r²SCAN gives amorphous Si0.308B0.231N0.462:H (35 at.% H, ρ = 1.552 g/cm³) (remark: a learned potential made the glass) a dielectric constant κ (static) of 4.06.